Within r2SCAN+U, LaCrTeO6 (P-31c) is found to have a DOS effective mass md* of the conduction band of 1.2 mₑ, a conduction band effective density of states Nc at room temperature of 3.3e+19 cm⁻³, an energy difference from the first conduction band to the next with the same spin of 0.07 eV, an effective hole mass of 9.6 mₑ, a mdh* of 9.9 mₑ and a NV (300 K) of 7.8e+20 cm⁻³.
Within r2SCAN+rVV10, the strontium zinc phosphide Sr2ZnP2 (Cmc21, no. 36) is found to have a DOS effective mass md* of the conduction band of 0.57 mₑ, a conduction band effective density of states Nc at room temperature of 1.1e+19 cm⁻³, a CB1–CB2 separation of 0.52 eV, an effective hole mass of 0.48 mₑ, a mdh* of 0.61 mₑ and a NV (300 K) of 1.2e+19 cm⁻³.
Within r2SCAN+U, the lithium molybdenum oxide Li12Mo5O17 (P-1, no. 2) is found to have a DOS effective mass md* of the conduction band of 3.5 mₑ, a conduction band effective density of states Nc at room temperature of 1.7e+20 cm⁻³, an energy difference from the first conduction band to the next with the same spin of 0.06 eV, an opposite-spin CB edge relative to the overall CB minimum of 0.03 eV, an effective hole mass of 7.0 mₑ and a mdh* of 5.9 mₑ.
Within r2SCAN+rVV10, YOBr (yttrium oxybromide) (P4/nmm, no. 129) is found to have a DOS effective mass md* of the conduction band of 0.71 mₑ, a conduction band effective density of states Nc at room temperature of 1.5e+19 cm⁻³, a CB1–CB2 separation of 0.33 eV, an effective hole mass of 1.7 mₑ, a mdh* of 1.8 mₑ and a NV (300 K) of 5.9e+19 cm⁻³.
Within r2SCAN+rVV10, K3Ag3Bi2 (R-3m) is found to have a DOS effective mass md* of the conduction band of 0.49 mₑ, a conduction band effective density of states Nc at room temperature of 8.5e+18 cm⁻³, a CB1–CB2 separation of 0.20 eV, an effective hole mass of 0.82 mₑ, a mdh* of 4.4 mₑ and a NV (300 K) of 2.3e+20 cm⁻³.
Within r2SCAN meta-GGA, Ag3OF2 (C2/m) is found to have a DOS effective mass md* of the conduction band of 1.5 mₑ, a conduction band effective density of states Nc at room temperature of 4.6e+19 cm⁻³, an energy difference from the first conduction band to the next with the same spin of 0.08 eV, an effective hole mass of 2.4 mₑ, a mdh* of 4.0 mₑ and a NV (300 K) of 2e+20 cm⁻³.
K3Dy2HoSe6 (C2/m) was studied in r2SCAN+rVV10, where its DOS effective mass md* of the conduction band equals 1.3 mₑ, its conduction band effective density of states Nc at room temperature equals 3.9e+19 cm⁻³, its CB1–CB2 separation equals 0.39 eV, its effective hole mass equals 0.68 mₑ, its mdh* equals 1.3 mₑ and its NV (300 K) equals 3.9e+19 cm⁻³.
Sr4N2ClF (R-3m, no. 166) was studied in r2SCAN meta-GGA, where its DOS effective mass md* of the conduction band equals 0.43 mₑ, its conduction band effective density of states Nc at room temperature equals 7.1e+18 cm⁻³, its CB1–CB2 separation equals 1.21 eV, its effective hole mass equals 9.9 mₑ, its mdh* equals 20 mₑ and its NV (300 K) equals 2.3e+21 cm⁻³.
Within r2SCAN+rVV10, ZnIn2Te4 (zinc indium telluride) (I-42m, no. 121) is found to have a DOS effective mass md* of the conduction band of 0.32 mₑ, a conduction band effective density of states Nc at room temperature of 4.6e+18 cm⁻³, a CB1–CB2 separation of 1.10 eV, an effective hole mass of 0.47 mₑ, a mdh* of 1.1 mₑ and a NV (300 K) of 2.7e+19 cm⁻³.
cubic K2LiAlF6 (Fm-3m) was studied in r2SCAN meta-GGA, where its DOS effective mass md* of the conduction band equals 0.56 mₑ, its conduction band effective density of states Nc at room temperature equals 1.1e+19 cm⁻³, its CB1–CB2 separation equals 2.17 eV, its effective hole mass equals 4.2 mₑ, its mdh* equals 15 mₑ and its NV (300 K) equals 1.4e+21 cm⁻³.
the potassium cerium yttrium selenide K4CeY3Se8 (R-3m, no. 166) was studied in r2SCAN+rVV10, where its DOS effective mass md* of the conduction band equals 0.94 mₑ, its conduction band effective density of states Nc at room temperature equals 2.3e+19 cm⁻³, its energy difference from the first conduction band to the next with the same spin equals 0.00 eV, its opposite-spin CB edge relative to the overall CB minimum equals 0.04 eV, its mdh* equals 18 mₑ and its NV (300 K) equals 1.9e+21 cm⁻³.
Within r2SCAN+U, the lithium calcium uranium fluoride Li2CaUF8 (I-4, no. 82) is found to have a DOS effective mass md* of the conduction band of 33 mₑ, a conduction band effective density of states Nc at room temperature of 4.8e+21 cm⁻³, an energy difference from the first conduction band to the next with the same spin of 0.27 eV, an opposite-spin CB edge relative to the overall CB minimum of 1.04 eV, a mdh* of 28 mₑ and a NV (300 K) of 3.8e+21 cm⁻³.
the potassium strontium uranium telluride K3Sr2UTe6 (C2/m, no. 12) was studied in r2SCAN+rVV10, where its DOS effective mass md* of the conduction band equals 7.3 mₑ, its conduction band effective density of states Nc at room temperature equals 5e+20 cm⁻³, its energy difference from the first conduction band to the next with the same spin equals 0.00 eV, its effective hole mass equals 4.0 mₑ, its mdh* equals 6.4 mₑ and its NV (300 K) equals 4.1e+20 cm⁻³.
the gold scandium oxide Au2ScO4 (C2/c, no. 15) was studied in r2SCAN meta-GGA, where its DOS effective mass md* of the conduction band equals 5.3 mₑ, its conduction band effective density of states Nc at room temperature equals 3.1e+20 cm⁻³, its energy difference from the first conduction band to the next with the same spin equals 0.00 eV, its effective hole mass equals 4.3 mₑ, its mdh* equals 4.0 mₑ and its NV (300 K) equals 2e+20 cm⁻³.
NaGdPo2 (R-3m, no. 166) was studied in r2SCAN+rVV10, where its DOS effective mass md* of the conduction band equals 1.0 mₑ, its conduction band effective density of states Nc at room temperature equals 2.5e+19 cm⁻³, its energy difference from the first conduction band to the next with the same spin equals 0.20 eV, its effective hole mass equals 0.54 mₑ, its mdh* equals 0.99 mₑ and its NV (300 K) equals 2.5e+19 cm⁻³.
the cesium gadolinium zinc selenide CsGdZnSe3 (Cmcm, no. 63) was studied in r2SCAN+rVV10, where its DOS effective mass md* of the conduction band equals 4.6 mₑ, its conduction band effective density of states Nc at room temperature equals 2.5e+20 cm⁻³, its energy difference from the first conduction band to the next with the same spin equals 0.00 eV, its effective hole mass equals 0.76 mₑ, its mdh* equals 1.3 mₑ and its NV (300 K) equals 3.9e+19 cm⁻³.
the cesium chromium vanadium oxide CsCrV2O7 (P2/c, no. 13) was studied in r2SCAN+U, where its DOS effective mass md* of the conduction band equals 8.9 mₑ, its conduction band effective density of states Nc at room temperature equals 6.7e+20 cm⁻³, its energy difference from the first conduction band to the next with the same spin equals 0.00 eV, its opposite-spin CB edge relative to the overall CB minimum equals 0.00 eV, its effective hole mass equals 13 mₑ and its mdh* equals 15 mₑ.
Within r2SCAN+rVV10, PbReO4Cl (C2/m, no. 12) is found to have a DOS effective mass md* of the conduction band of 4.4 mₑ, a conduction band effective density of states Nc at room temperature of 2.3e+20 cm⁻³, a CB1–CB2 separation of 0.09 eV, an effective hole mass of 6.6 mₑ, a mdh* of 8.5 mₑ and a NV (300 K) of 6.3e+20 cm⁻³.
RaWN3 (C2/m) was studied in r2SCAN meta-GGA, where its DOS effective mass md* of the conduction band equals 5.2 mₑ, its conduction band effective density of states Nc at room temperature equals 3e+20 cm⁻³, its CB1–CB2 separation equals 0.50 eV, its effective hole mass equals 2.4 mₑ, its mdh* equals 4.7 mₑ and its NV (300 K) equals 2.6e+20 cm⁻³.
SrAgAsO4 (Imma, no. 74) was studied in r2SCAN meta-GGA, where its DOS effective mass md* of the conduction band equals 0.59 mₑ, its conduction band effective density of states Nc at room temperature equals 1.1e+19 cm⁻³, its CB1–CB2 separation equals 1.64 eV, its effective hole mass equals 1.3 mₑ, its mdh* equals 1.4 mₑ and its NV (300 K) equals 4.4e+19 cm⁻³.
Within r2SCAN+U, AgCo3(HPO4)2(PO4) (C2/c) is found to have a DOS effective mass md* of the conduction band of 21 mₑ, a conduction band effective density of states Nc at room temperature of 2.4e+21 cm⁻³, an energy difference from the first conduction band to the next with the same spin of 0.00 eV, an opposite-spin CB edge relative to the overall CB minimum of 0.12 eV, an effective hole mass of 10 mₑ and a mdh* of 7.7 mₑ.
Rb3Sc(PO4)2 (P-3m1, no. 164) was studied in r2SCAN meta-GGA, where its DOS effective mass md* of the conduction band equals 2.2 mₑ, its conduction band effective density of states Nc at room temperature equals 8e+19 cm⁻³, its CB1–CB2 separation equals 0.19 eV, its effective hole mass equals 4.1 mₑ, its mdh* equals 11 mₑ and its NV (300 K) equals 8.5e+20 cm⁻³.
Within r2SCAN meta-GGA, Rb3AsO4 (rubidium arsenate) (Pnma, no. 62) is found to have a DOS effective mass md* of the conduction band of 0.45 mₑ, a conduction band effective density of states Nc at room temperature of 7.6e+18 cm⁻³, a CB1–CB2 separation of 1.01 eV, an effective hole mass of 18 mₑ, a mdh* of 19 mₑ and a NV (300 K) of 2.1e+21 cm⁻³.
Within r2SCAN meta-GGA, LiCu2PSe4 (I-42m, no. 121) is found to have a DOS effective mass md* of the conduction band of 2.4 mₑ, a conduction band effective density of states Nc at room temperature of 9.5e+19 cm⁻³, a CB1–CB2 separation of 0.59 eV, an effective hole mass of 0.77 mₑ, a mdh* of 2.2 mₑ and a NV (300 K) of 8e+19 cm⁻³.
the calcium copper sulfide CaCu2S2 (Pnma, no. 62) was studied in r2SCAN meta-GGA, where its DOS effective mass md* of the conduction band equals 0.34 mₑ, its conduction band effective density of states Nc at room temperature equals 5e+18 cm⁻³, its CB1–CB2 separation equals 0.19 eV, its effective hole mass equals 0.85 mₑ, its mdh* equals 1.4 mₑ and its NV (300 K) equals 4.2e+19 cm⁻³.
the cesium potassium gadolinium fluoride Cs2KGdF6 (I4/m, no. 87) was studied in r2SCAN meta-GGA, where its DOS effective mass md* of the conduction band equals 31 mₑ, its conduction band effective density of states Nc at room temperature equals 4.3e+21 cm⁻³, its energy difference from the first conduction band to the next with the same spin equals 0.15 eV, its opposite-spin CB edge relative to the overall CB minimum equals 0.22 eV, its effective hole mass equals 23 mₑ and its mdh* equals 25 mₑ.
the yttrium indium aluminum selenide YIn2AlSe6 (C2/c, no. 15) was studied in r2SCAN+rVV10, where its DOS effective mass md* of the conduction band equals 0.71 mₑ, its conduction band effective density of states Nc at room temperature equals 1.5e+19 cm⁻³, its CB1–CB2 separation equals 0.30 eV, its effective hole mass equals 0.78 mₑ, its mdh* equals 0.92 mₑ and its NV (300 K) equals 2.2e+19 cm⁻³.
In2GeTe6 (C2/c) was studied in r2SCAN+rVV10, where its DOS effective mass md* of the conduction band equals 2.0 mₑ, its conduction band effective density of states Nc at room temperature equals 7.3e+19 cm⁻³, its CB1–CB2 separation equals 0.09 eV, its effective hole mass equals 1.2 mₑ, its mdh* equals 1.9 mₑ and its NV (300 K) equals 6.4e+19 cm⁻³.
Within r2SCAN meta-GGA, LaAuOTe (P4/nmm) is found to have a DOS effective mass md* of the conduction band of 0.28 mₑ, a conduction band effective density of states Nc at room temperature of 3.7e+18 cm⁻³, a CB1–CB2 separation of 0.63 eV, an effective hole mass of 0.46 mₑ, a mdh* of 1.3 mₑ and a NV (300 K) of 3.8e+19 cm⁻³.
the lithium silver palladium bromide LiAg2PdBr6 (P1, no. 1) was studied in r2SCAN+rVV10, where its DOS effective mass md* of the conduction band equals 2.6 mₑ, its conduction band effective density of states Nc at room temperature equals 1.1e+20 cm⁻³, its energy difference from the first conduction band to the next with the same spin equals 0.13 eV, its effective hole mass equals 4.1 mₑ, its mdh* equals 5.0 mₑ and its NV (300 K) equals 2.8e+20 cm⁻³.
CaAl2Si2O8 (P21) was studied in r2SCAN meta-GGA, where its DOS effective mass md* of the conduction band equals 0.51 mₑ, its conduction band effective density of states Nc at room temperature equals 9.1e+18 cm⁻³, its CB1–CB2 separation equals 1.45 eV, its effective hole mass equals 5.7 mₑ, its mdh* equals 5.4 mₑ and its NV (300 K) equals 3.2e+20 cm⁻³.
Na5P3O10 (C2/c) was studied in r2SCAN meta-GGA, where its DOS effective mass md* of the conduction band equals 0.53 mₑ, its conduction band effective density of states Nc at room temperature equals 9.8e+18 cm⁻³, its CB1–CB2 separation equals 0.28 eV, its effective hole mass equals 22 mₑ, its mdh* equals 14 mₑ and its NV (300 K) equals 1.4e+21 cm⁻³.